Simulation summary

formula, symmetry, theory, lowest optical-branch frequency at the BZ center (negative for an imaginary mode) [cm-1], basal-plane resistivity due to electron-phonon scattering at room temperature [micro-ohm cm], phonon resistivity ρ_ph parallel to c at room temperature [micro-ohm cm], λ_e-ph, mean free path of electrons at room temperature [nm]
ZrVN, P4/nmm, DFT-r2SCAN, 174.5, 12.40, 16.77, 0.306, 10.22